Y$_5$RhS$_4$ (I4/mmm, No. 139); DFT-r2SCAN; plasma frequency: 3.83 eV; √⟨v_F²⟩: 5.08 ×10⁵ m/s; figure of merit ρ$_{0λ}$: 19.0 ×10⁻¹⁶ Ω m²; plasma frequency along the direction where it is lowest: 2.63 eV; max. plasma freq.: 4.31 eV; ρλ along the most favorable axis: 15.1 ×10⁻¹⁶ Ω m²
WNi9Ga2 (P4/mmm); DFT-r2SCAN; ε$_2$^inter(0.5 eV): 52; ε$_2$^inter(0.75 eV): 57; ε$_2$^inter(1 eV): 67; ε$_2$^inter(1.25 eV): 72; ε$_2$^inter(1.5 eV): 52; ε$_2$^inter(2 eV): 29
Tl$_3$AgPu$_2$O$_9$ (P$\bar{3}$m1, No. 164); r2SCAN+U; avg. Bader vol. (Tl): 25.2 Å3; avg. Bader vol. (Ag): 16.6 Å3; avg. Bader vol. (Pu): 13.1 Å3; avg. Bader vol. (O): 13.3 Å3
Ti2MnZnO6 (R3, #146); r2SCAN+U; oxygen 2p occupation number per atom: 5.0; O 2p-band center vs. VBM (occupied states): -3.60 eV
SrMg$_2$InSn$_2$ (P$\bar{3}$m1, No. 164); DFT-r2SCAN; calculated electronic band gap: 0.0 eV
MgZr5In6 (C2/m); DFT-r2SCAN; Zr-4d N(E$_F$) per eV per Zr atom: 0.90; In-5s N(E$_F$) per eV per In atom: 0.023; In-5p N(E$_F$) per eV per In atom: 0.16
Cu$_4$GaSn (Cmcm, No. 63); DFT-r2SCAN; Re ε$_r$ at 633 nm wavelength: -16; optical dielectric constant (imaginary part, 633 nm): 16
BaSrBiNbO$_6$ (P222, No. 16); DFT-r2SCAN; formation enthalpy: -2.7 eV/atom
Au$_4$GaSnSb$_2$ (I4/mmm, No. 139); DFT-r2SCAN; electric field gradient V$_{zz}$ at Sb: 3.64 ×10²¹ V/m²; Sb-site field-gradient asymmetry parameter: 0.00; absolute value of the nuclear quadrupole coupling constant of antimony: 47.9 MHz; maximum antimony nuclear quadrupole resonance (NQR) frequency: 14.4 MHz
Pd$_9$PtSb$_2$ (P4/mmm, No. 123); DFT-r2SCAN; CIELAB lightness: 84; colour parameter a*: -1; CIELAB yellow-blue coordinate b*: 1; C* (CIELAB color): 2
LaPtIn$_3$ (I4mm, No. 107); DFT-r2SCAN; CIELAB lightness: 78; colour parameter a*: 0.00; CIELAB yellow-blue coordinate b*: 1; C* (CIELAB color): 1
Nb$_3$AlB$_8$ (P6/mmm, No. 191); DFT-r2SCAN; average net Bader charge per Nb atom: 1.38 e; average net Bader charge per Al atom: 2.34 e; average net Bader charge per B atom: -0.81 e
La$_2$Mg$_4$CuAu (Amm2, No. 38); DFT-r2SCAN; B$_0$: 52 GPa
CsLiMnCl$_4$ (P2$_1$/m, No. 11); r2SCAN+U+rVV10 shifted to the HSE06 gap; absorption threshold for vertical transitions at α = 1 μm⁻¹: 5.55 eV; calculated absorption edge offset above E$_g$: 0.07 eV; absorption threshold for vertical transitions at α = 10 μm⁻¹: 6.57 eV; direct absorption coefficient at 589 nm: 0.00 per μm; photovoltaic efficiency limit of a 0.5 μm film from direct optical transitions: 0.0 %
KIrCl6 (F-43m); r2SCAN+rVV10; d(log moment)/d(log volume): 0.06; bulk modulus B: 17.1 GPa
YNi$_2$Sb$_2$ (P4/nmm, No. 129); DFT-r2SCAN; minimum nickel–antimony bond distance d$_{min}$: 2.46 Å; minimum yttrium–nickel bond distance d$_{min}$: 3.20 Å